DFT results

Boltzmann equation in PET-MAD, on a structure that the potential relaxed and DFT didn't gives ordered Hg0.25Cd0.5Zn0.25Se (I-42m) (temperature: 300) a mean phonon thermal conductivity κ_ph at 300 K from the Peierls-Boltzmann equation with a learned interatomic potential of 1.54 W/m·K, a κ_ph at 300 K along the most thermally conductive direction, from the BTE using a machine learning potential (MLP) of 1.57 W/m·K, a smallest eigenvalue of κ_lat (ML potential, phonon BTE, T = 300 K) of 1.48 W/m·K, a lattice thermal conductivity anisotropy ratio κ_max/κ_min at 300 K (BTE, machine-learned potential) of 1.06, an isotopically pure mean κ_L at 300 K (MLIP, BTE) of 1.55 W/m·K and an avg. phonon linewidth/frequency (300 K, BTE, ML potential) of 3.70 %. r²SCAN predicts that intermetallic DyCu2Al3 (P6/mmm) has a ΔE_f of -0.49 eV per atom. r²SCAN predicts that the beryllium tungsten nitride Be3WN4 (P-43m) has a K_0 of 198 GPa. optB86b-vdW gives Li3ScTiV3Co5Ge5 (Cm) a volume of 12.8 A^3/atom. r²SCAN predicts that SrHfV2WO11 (Cc) has a shear modulus of 36 GPa and a Young's modulus of 90 GPa. r2SCAN+rVV10 predicts that the (101) facet of thallium tantalum sulfide TlTaS3 (Pnma) has a surface energy γ of 0.32 J/m^2. r²SCAN predicts that the rubidium bismuth molybdenum oxide RbBiMo2O8 (P21/c) (remark: with a line 83% as strong at 120 cm⁻¹) has a frequency of the most intense Raman mode in the 120–400 cm⁻¹ range of 306 cm^-1. r2SCAN+rVV10 predicts that Zn3GeAs2Se2 (P-4m2) has a mass per unit volume of 5.35 g/cm³, an E_compound − E_competing phases of 19 meV atom⁻¹ and an E_coh per atom of 3.08 eV per atom. GGA-PBEsol gives the (10-11) facet of calcium tantalum nitride Ca6Ta7N14 (R-3) a WF of 2.65 eV. r2SCAN+rVV10 predicts that the (211) facet of cesium lithium zinc telluride CsLiZn2Te3 (P42/mmc) has a surface energy γ of 0.27 J/m^2. r2SCAN+D4 predicts that the (103) facet of AsOCl (P212121) has a surface energy γ of 0.14 J/m^2. r²SCAN gives the (132) facet of titanium tantalum carbide Ti7Ta5C9 (Cm) a surface energy γ of 2.19 J/m^2. r²SCAN gives CoTi3I2 (P63mc) a daylight transmittance at a film thickness of 200 nm of 0.00 %, a Q_LSP (−ε′/ε″) at 555 nm of 0.00, a reflectance at 555 nm of 41 % and a difference in %R between polarizations (λ = 555 nm) of 1 points. GGA-PBEsol gives the hafnium niobium carbide HfNb3C4 (P-3m1) a K_0 of 301 GPa. r2SCAN+rVV10 predicts that the (211) surface of Cs4SiTe4 (P-43n) has a surface energy γ of 0.26 J/m^2. r²SCAN gives the magnesium phosphide Mg3P8 (C2) a mass per unit volume of 2.25 g/cm³, an E_compound − E_competing phases of 42 meV atom⁻¹ and an E_coh per atom of 3.37 eV per atom. HSE gives AuGaTeS (Pna21) a calculated direct gap E_g^dir of 1.66 eV. r²SCAN predicts that the (101) facet of ordered HgAs1.5P0.5 (P212121) has a surface energy γ of 0.42 J/m^2. r2SCAN+U predicts that Mg3FeAlGeO8 (R3m) has a mass per unit volume of 4.23 g/cm³ and an E_compound − E_competing phases of 52 meV atom⁻¹. r2SCAN+rVV10 gives the magnesium cadmium telluride Mg2CdTe3 (P3m1) a K_0 of 40 GPa. a learned potential, harmonic, on a structure that the potential relaxed and DFT didn't predicts that CaCrP2O7 (P-1) (element: Ca) has a minimum optical mode frequency at Γ from a machine-learning force field (MLFF, imaginary modes negative) of 69 cm^-1, a maximum phonon frequency at Γ from a machine-learned interatomic potential (no NAC) of 1194 cm^-1, a lowest vibrational wavenumber among modes that double the unit cell (machine-learned force field, negative when imaginary) of 53 cm^-1, a frequency of the most unstable phonon mode with a machine-learned interatomic potential (negative, or 0 if all modes are stable) of 0 cm^-1, a MLIP maximum phonon frequency of 1252 cm^-1 and a mean phonon frequency ⟨ω⟩ (MLIP) of 497 cm^-1. r²SCAN gives the (331) facet of titanium technetium silicide TiTc2Si (Fm-3m) a surface energy γ of 2.50 J/m^2. HSE gives Cd5Ga2Sb2S5 (Imm2) a calculated energy gap of 1.22 eV. r2SCAN+rVV10 gives the (111) facet of Cs2Te2S (Pnma) a surface energy γ of 0.28 J/m^2.